Calculated properties

Q: What does r²SCAN+rVV10 give for a Ti_Hf center in cubic HfMn₄In in F4̄3m (1 in 4) (remark: doubtful)?
A: The ΔE_sub is 0.13 eV.

Q: What does MACE-MPA-0 (machine-learned potential) give for tetragonal CrPd₈ (110) in I4/mmm (11.6 Å film) (remark: not the ground state)?
A: The specific surface energy is 1.53 J m-2.

Task: estimate the r²SCAN+D3(BJ) result for hexagonal CaCuSn in P6̄2m.
Answer: E_f -0.42 eV/atom

Q: What does mBEEF give for orthorhombic Y₂SSe₂ (010) in Immm (8.4 Å film)?
A: The E_vac − E_CBM is 3.75 eV.

Q: What does r²SCAN give for Ag substituting for Al (site 2 of 2) in CaAl2O4 in P21/m (1 in 8)?
A: The calculated maximum gap around the Fermi energy is 3.498 eV and the calculated HOMO-LUMO energy gap ΔE_HL is 0.898 eV.

Task: estimate the GGA-PBEsol result for RhPdO₂ delafossite (101̄0) (4.4 Å film).
Answer: near-Fermi-level density of states (DOS, window half-width ≈ 0.2 eV) 0.711 states/eV per atom

Task: estimate the mBEEF result for orthorhombic ZnGeSbP in I2₁2₁2₁.
Answer: directional harmonic mean hole mass ⟨1/m_h*⟩⁻¹ 0.113 m₀ and energy of mixing ΔE_mix (reference states: ZnGeP₂ and ZnGeSb₂, both in space group I4̄2d) 71.53 meV atom⁻¹

Q: What does GGA-PBEsol give for monoclinic Ga₄Al₃N₇ in Cm?
A: The Voigt–Reuss–Hill shear modulus is 110.5 GPa, the polycrystalline Young's modulus (Hill) is 278.6 GPa, the Poisson's ratio from the Hill-averaged bulk and shear moduli is 0.260 and the Vickers hardness (empirical model) is 16.69 GPa.

Task: estimate the HSEsol+SOC result for orthorhombic Ba₅ZnCd₅ in Amm2 (remark: doubtful: it includes the strain energy of another functional's geometry).
Answer: energy of mixing ΔE_mix (reference states: Ba₅Zn₆ and Ba₅Cd₆, both in space group P6̄m2) 2.836 meV atom⁻¹

Task: estimate the r²SCAN result for tetragonal Mn₂Co₃Ni₃ in P4mm (remark: doubtful).
Answer: E_f -0.11 eV/atom

Task: estimate the GGA-PBEsol result for Cu substituting for Ga in zinc-blende GaP in F-43m (1 in 27) (remark: doubtful: the moment doesn't fit the electron count, so bands are partly filled on this k-mesh).
Answer: M_tot per cell 0.750 μ_B and maximum spin magnetic moment on a single atom 0.115 μ_B

Q: What does r²SCAN give for a Ge_As center in triclinic CuCo₂As₂O₈ in P1̄ (1 in 8)?
A: The a-axis lattice constant is 5.064 Å, the cell parameter along the b axis is 5.291 Å, the lattice parameter c is 6.639 Å, the mean distance between the dopant and its 4 nearest neighbours is 1.757 Å and the volumetric strain based on volume per atom is -0.510 %.

Task: estimate the GGA-PBEsol result for trigonal ZrTiNb₂N₄ in P3m1 (remark: without LO-TO splitting).
Answer: top zone-centre optical mode 671 cm-1

Task: estimate the GGA-PBEsol result for hexagonal BaIrGa₂ (101̄0) in P6₃/mmc (3.7 Å film).
Answer: near-Fermi-level density of states (DOS, window half-width ≈ 0.2 eV) 0.817 states/eV per atom

Task: estimate the PBEsol+DMFT result for tetragonal MnPd₆Bi in P4/mmm.
Answer: largest paramagnetic-state d-shell local moment at long times 4.218 μ_B and maximum short-time (τ = 0) d-shell moment 4.285 μ_B

Q: What does GGA-PBEsol give for tetragonal Pt₃Ag₂ (110) in I4/mmm (3.9 Å film)?
A: The calculated band-gap energy is 0.00 eV.

Task: estimate the r²SCAN result for monoclinic La₄NiPd₃Zn₂ in Cm.
Answer: longitudinal sound velocity v_l (polycrystalline) 3.635 km/s, shear sound speed (polycrystalline) 1.596 km/s and Debye characteristic temperature from elastic data 190.6 K

Q: What does GGA-PBEsol give for tetragonal Ta₄MoC₄ (100) in I4/m (13.8 Å film)?
A: The near-Fermi-level density of states (DOS, window half-width ≈ 0.2 eV) is 0.378 states/eV per atom.

Q: What does SOGGA11 give for a neutral V_In center (site 1 of 6) in monoclinic In₆NPAs₄ in Pm (24-atom cell, from the pure elements) (remark: doubtful: it includes the strain energy of another functional's geometry)?
A: The defect formation energy is 3.20 eV.

Task: estimate the MS0 result for tetragonal ZrTiN₂H₂ in P4mm.
Answer: reflectance (589 nm) 32.09 %, refractive index at 589 nm 3.536, extinction coefficient k at 589 nm 0.504, refractive index at 193 nm 2.606 and extinction coefficient k at 193 nm 1.389

Task: estimate the GGA-PBEsol result for the (110) surface of Rb2VF2Cl4 in C2/m (22.4 Å film).
Answer: E_vac − E_CBM 5.09 eV

Q: What does MS1 give for the (001) surface of WInO4 in P21/c (8.0 Å film) (remark: doubtful: it includes the strain energy of another functional's geometry)?
A: The specific surface energy is 0.85 J m-2.

Task: estimate the r²SCAN result for the (001) surface of Ba2Mg2ScBi4 in C2/m (7.2 Å film).
Answer: specific surface energy 0.48 J m-2

Q: What does GGA-PBEsol give for a Be_Cu center in L10 AuCu (1 in 16)?
A: The near-Fermi-level density of states (DOS, window half-width ≈ 0.4 eV) is 0.297 states/eV per atom.

Q: What does r²SCAN give for a Re_W center in tetragonal WFe₂Ni in I4̄m2 (1 in 8) (remark: doubtful)?
A: The near-Fermi-level density of states (DOS, window half-width ≈ 0.4 eV) is 0.673 states/eV per atom, the DOS spin polarization near E_F is -31.41 %, the M_tot per cell is 25.41 μ_B and the maximum spin magnetic moment on a single atom is 2.374 μ_B.

Task: estimate the evGW0@r²SCAN result for a neutral Al_Sb center in monoclinic In₃AlP₃Sb in Pm (32-atom cell) (remark: doubtful: the k-points may have missed a band edge, or a crossing of bands).
Answer: calculated maximum gap around the Fermi energy 0.562 eV and calculated HOMO-LUMO energy gap ΔE_HL 0.562 eV

Q: What does mBEEF give for orthorhombic Tl₂PdClBr₃ (010) in Amm2 (20.2 Å film)?
A: The calculated lowest direct bandgap is 1.613 eV.

Task: estimate the GGA-PBEsol result for a neutral V_La center (site 1 of 4) in monoclinic La₄Y₂O₉ in Cm (30-atom cell, from the pure elements).
Answer: defect formation energy 12.72 eV

Q: What does HSE12s give for tetragonal HgSb₂ (110) in I4₁/amd (4.1 Å film)?
A: The calculated band-gap energy is 0.97 eV.

Q: What does r²SCAN give for a neutral As vacancy (site 5 of 7) in In3GaAl3As7 in Imm2 (28-atom cell, from the pure elements) (remark: doubtful: it includes the strain energy of another functional's geometry)?
A: The defect formation energy is 3.22 eV.

Q: What does HSE give for a (010) film of BaSr₂FeO₅ (about 12 Å thick (on the ordered crystal's own axes), with S for the outermost O) (remark: doubtful)?
A: The E_vac − E_CBM is 3.65 eV.

Task: estimate the r²SCAN result for an Au_Ni center in tetragonal WRu₂Ni in P4/mmm (1 in 8).
Answer: a-axis lattice constant 3.841 Å, lattice parameter c 3.657 Å, mean distance between the dopant and its 12 nearest neighbours 2.728 Å and volumetric strain based on volume per atom 1.471 %